crystal  symmetry  case  theory  remark  result
trigonal InGeO3  P-31m  -  HSE06  -  computed largest energy gap near the Fermi level 2.732 eV; computed gap between the highest occupied and lowest unoccupied levels 2.732 eV
tetragonal RbLiSe(100) slab  P4/nmm  6.8 Å thick film  PBEsol  -  conduction band minimum below the vacuum level 2.17 eV
rhombohedral CaTiSb2  R-3m  -  HSE06  -  density of states N(E) averaged over approximately EF ± 0.4 eV 0.257 states/eV per atom
TiTa2Ru4Al  P4/mmm  (110) surface, 10.9 Å film  PBEsol  -  density of states N(E) averaged over approximately EF ± 0.2 eV 0.490 states/eV per atom
trigonal Ti6CoSe2  P31m  -  MVS  -  density of states N(E) averaged over approximately EF ± 0.4 eV 0.713 states/eV per atom
monoclinic Pt4S5Te3  Pm  two-dimensional crystal, 2L  rVV10  -  density of states N(E) averaged over approximately EF ± 0.2 eV 0.204 states/eV per atom
orthorhombic BaAgSi(100) slab  Immm  8.9 Å thick film  HSE06  doubtful  density of states N(E) averaged over approximately EF ± 0.2 eV 0.531 states/eV per atom
orthorhombic ScInTe3  Cmc21  two-dimensional crystal, 1 monolayer  LDA  -  E_vac − E_VBM 5.35 eV
monoclinic CoSBr  C2/m  -  HSE06  -  computed lowest direct band-gap energy E_dir 1.992 eV
Ag6TeO8  R-3  neutral H interstitial, 30-atom cell  PBEsol  -  density of states N(E) averaged over approximately EF ± 0.4 eV 0.347 states/eV per atom
ZrBi  P213  (001) surface, 11.5 Å film  HSE06  -  computed band gap Eg 0.00 eV
MgPb2SSe2  P3m1  -  HSE06  -  computed band gap Eg 0.82 eV
MgNi2O4  C2/m  -  PBEsol  doubtful: the average over energy may be far from the value at the Fermi level itself, and can even change the other way  density of states N(E) averaged over approximately EF ± 0.4 eV 0.429 states/eV per atom
Ba3Zn4Ga2  C2/m  Al substituting for Zn (next to 2 Ga and 1 Zn), 1 in 12  PBEsol  doubtful: the cells may differ in a second way, such as a distortion that only some of them made, so their differences needn't come from the stated change  density of states N(E) averaged over approximately EF ± 0.4 eV 0.904 states/eV per atom
monoclinic Co2AgCu2Al5  Cm  -  PET-OMat-S (machine-learned potential)  without LO-TO splitting  ω_max(Γ) 371 cm⁻¹
tetragonal Co4Pd5Ni4  I4/m  -  optPBE-vdW  -  magnetization M 0.88 μB per atom
monoclinic MgCd2Sc6In3  C2/m  -  r2SCAN  -  ΔEf -0.43 eV atom⁻¹
monoclinic InAl5Sb2As4  Pm  -  WC  doubtful: it includes the strain energy of another functional's geometry  ΔH_mix relative to InAl5Sb6 (Pm) and InAl5As6 (Pm) 31.53 meV atom⁻¹
ScIn3Ga2N6  P3m1  neutral N vacancy (site 3 of 6), 36-atom cell, from the pure elements  LDA  doubtful: it includes the strain energy of another functional's geometry  E_f 2.27 eV
orthorhombic InSnGaTe3  Fmm2  -  r2SCAN  -  unit cell dimension c 18.59 Å; volumetric mass density 6.450 g/cm^3; average distance from each atom to its closest neighbor 3.038 Å; average distance from Sn to its 5 nearest neighbors 3.074 Å
rhombohedral Ba2SrTeO6  R-3  Sr-site Ca (CaSr), 1 in every 4 substituted  HSE06  -  computed largest energy gap near the Fermi level 5.273 eV; computed gap between the highest occupied and lowest unoccupied levels 5.273 eV
monoclinic Sr5AgO6  C2/m  -  PBEsol  -  cell volume per atom 16.1 Å³ per atom
tetragonal ZnV2O4  I41/amd  Zn-site Se (Se_Zn), 1 in every 4 substituted  PBEsol  not the ground state  density of states N(E) averaged over approximately EF ± 0.4 eV 0.523 states/eV per atom; spin polarization near the Fermi level 56.43 %; cell spin magnetic moment 11.82 Bohr magnetons; largest atomic spin magnetic moment 1.480 Bohr magnetons
URuB4  Cmmm  neutral B vacancy (site 2 of 3), 24-atom cell, from the pure elements  r2SCAN  doubtful  E_f 1.48 eV
tetragonal Ti2Ni2Sn(100) slab  P42/mnm  6.7 Å thick film  r2SCAN  -  density of states N(E) averaged over approximately EF ± 0.2 eV 0.803 states/eV per atom
hexagonal CaZnOS(11-20) slab  P63mc  7.5 Å thick film  r²SCAN+D3(BJ)-ATM  -  E_vac − E_VBM 5.45 eV
Sc4AsTe4  C2/m  (010) surface, 8.0 Å film  PBEsol  -  E_surf 0.86 J/m²
orthorhombic In4NP3  Amm2  neutral N vacancy (VN), 32-atom supercell, referenced to the pure elements  PBEsol  -  E_f 0.59 eV
ZrS2  -  Zr-site vanadium in a sheet, 25% V-doped  r2SCAN  -  vacuum work function 6.34 eV
trigonal TaW3Se5Te3  P3m1  neutral Se self-interstitial (Se_i), supercell size: 48 atoms  r²SCAN+rVV10  -  maximum atomic displacement in the host lattice 0.524 Å
Mg2SnGe2O8  C2/m  -  MACE-MPA-0+D3(BJ) (machine-learned potential)  -  cell volume per atom 11.1 Å³ per atom
hexagonal Sr2FeGa3  P63/mmc  Fe-site Al (AlFe), 1 in every 6 substituted  PBEsol+DMFT  not the ground state  maximum long-time d-shell magnetic moment in the paramagnetic phase 1.708 Bohr magnetons; max. instantaneous d moment 2.269 Bohr magnetons